DFT results

Task: estimate the r2SCAN meta-GGA result for Pd6 Sb2 Se1 (P-62m, #189).
Answer: ε2^inter(0.5 eV) 94, ε2^inter(0.75 eV) 47, ε2^inter(1 eV) 31, ε2^inter(1.25 eV) 20, ε2^inter(1.5 eV) 19 and ε2^inter(2 eV) 17